Calculated properties

the aqueous cleavage of the Si-N bond of Si(NH2)3-NHSiH3 (a cluster model of silicon nitride) by water (helped by acetic acid) (explicit solvation by 3 further H2O, 1 mol dm⁻³ etchant, by an associative mechanism) was studied in PBE0-D3(BJ)/SMD//B3LYP-D4 (remark: this method missed its lab check; ωB97M-V's Si-N barriers are far below those from measured etch rates), where its Gibbs energy barrier at 25 °C (largest rise from the reactants or any minimum reached first) equals 29.7 kJ/mol and its log10 of the Eyring rate per bond in s⁻¹ (25 °C, 1 mol/L of etchant) equals 7.6. HfO2 in the polar orthorhombic Pca2_1 structure with Sc replacing 6.25% of the cations and O vacancies on 1.56% (compensating) and 1.56% (uncompensated) of the O sites (cell and ions relaxed to zero stress, single Hf30Sc2O62 SQS cell) was studied in r²SCAN (remark: not checked against measurements), where its Hill bulk modulus equals 215 GPa and its Hill shear modulus equals 109 GPa. Within r²SCAN, F replacing Sb (FSb) in GaSb (charge state 0, optimized geometry with off-center F, similar to an interstitial-vacancy complex) is found to have a distance from F to Ga (the 2 nearest Ga among the neighbors of F and of its starting site) of 2.04 Å, a stretching force constant between F and Ga (the 2 nearest Ga among the neighbors of F and of its starting site) of 1.9 eV/Å², a distance from F to Ga (the 3rd to 4th nearest Ga among the neighbors of F and of its starting site) of 3.23 Å and a stretching force constant between F and Ga (the 3rd to 4th nearest Ga among the neighbors of F and of its starting site) of 0.0 eV/Å². Within LAK on r2SCAN geometries, an In atom (bonded to 5 O; 3.74 Å from the defect) at interstitial H (charge -1; as a hydroxyl; nearest metals Ga at 2.4 Å, Ga at 2.5 Å, Zn at 2.5 Å, Zn at 2.7 Å and In at 2.9 Å) in low-density amorphous structure of InGaZnO4 at 5.53 grams per cubic centimetre (remark: such values missed their lab check, which had only other elements; a learned potential made the glass; metals trap two of the electrons, and in HSE06 such forms are almost never as stable as charge +1; includes a lasting rearrangement of the glass) is found to have a quadrupole coupling C_Q of ¹¹⁵In of -162 MHz. the I2 intrinsic stacking fault on (0001) in a random hcp Ru0.667Ir0.333 alloy (solute atoms not allowed to segregate) was studied in r²SCAN (remark: this method missed its lab check), where its fault energy equals 412 mJ/m². The initial uptake of bis(ethylbenzene)molybdenum after the inhibitor acetic acid (100 Pa; a full layer wherever it stays) on bare TiN(100) versus amorphous Al2O3 with 7.2 OH per nm² (precursor at 10 Pa) was studied in transition-state theory on r2SCAN+rVV10 (no better than guessing on published processes) (remark: this method missed its lab check on sticking probabilities; first steps on ideal surfaces, not a film's selectivity; one patch of a glass that a learned potential made; the slab has a lower form; this approach missed its lab check on selectivity; uptake on Al2O3 is rough; uptake on TiN(100) is rough), where its log10 of the uptake rate on TiN(100) over that on Al2O3 (150 °C) equals -27.2, its log10 of the uptake rate on TiN(100) over that on Al2O3 (250 °C) equals -22.3 and its log10 of the uptake rate on TiN(100) over that on Al2O3 (350 °C) equals -18.8. Within HSE06-D3(BJ)//r2SCAN+rVV10, the etch step CHF3(g) → CHF2 (near the surface, with no covalent bond to it) + F (on 1 Ni) (CHF3 breaking its C-F bond) on clean (100) surface of NiO (simulation cell with a 1.38 nm² cross-section parallel to the surface) (remark: not checked against measurements; no Hubbard U) is found to have an adsorption energy before reaction (negative if bound) of -0.28 eV. the isolated neutral Tl–Bi diatomic system (lowest-energy spin-unrestricted solution found) was studied in scalar-relativistic MP2 (remark: unlike r2SCAN's), where its net number of unpaired spins (2.2 Å apart) equals 0.00.